Calculated properties

crystal & symmetry & case & functional & remark & result \\
\hline
Si13C & Imm2 & - & HSE & - & calculated widest gap in the density of states around E_F 0.427 eV; calculated E_LUMO − E_HOMO 0.427 eV \\
laurionite-type SrHOI & - & (010) surface plane, 10.5 Å film & HSE & - & slab thickness d between the centres of the outermost atoms 9.924 Å; minimum distance between any two atoms 0.957 Å \\
CsLiSnCl₆ & #149 & (11-20) surface plane, 6.5 Å film & r²SCAN & - & CBM depth below vacuum 4.14 eV \\
NaLiTe & #62 & Br(Te), 1 in 8 & HSE & doubtful & net magnetic moment of the simulation cell (spin only) 0.500 Bohr magnetons; maximum local spin moment 0.009 Bohr magnetons \\
Ga₂AlP₂As & #1 & neutral Vac(Ga) (site 3 of 4), 24-atom cell, from the pure elements & PET-OMAD-S (machine-learned potential) & - & defect formation energy 3.95 eV \\
InAl2Sb3 & Pm & neutral In-on-Sb antisite (site 3 of 6), 48-atom cell, from the pure elements & r²SCAN & doubtful & defect formation energy 2.32 eV \\
Y₆Sn₃N₂ & #139 & - & MS-B86bl & - & density of states within about 0.4 eV of the Fermi energy 0.170 states/eV per atom \\
Pt₂CuAl & #123 & neutral Pt(Al), 32-atom cell, from the pure elements & r²SCAN & - & defect formation energy 2.75 eV \\
YScFe2CGe2 & Cm & neutral Y interstitial, 28-atom cell, from the pure elements & PET-OMat-S (machine-learned potential) & - & defect formation energy 3.82 eV \\
HfNb₂V₃N₆ & #156 & neutral Hf(V) (site 2 of 3), 48-atom cell, from the pure elements & r²SCAN+SOC & - & defect formation energy -1.31 eV \\
MgBeZn₂Te₄ & #6 & - & GGA-PBEsol & - & ε(0) 10.0 \\
La₂SnSe₅ & - & (100)-oriented film, about 12 Å thick (on the ordered crystal's own axes), with S for the outermost Se & HSE & - & density of states within about 0.2 eV of the Fermi energy 0.097 states/eV per atom \\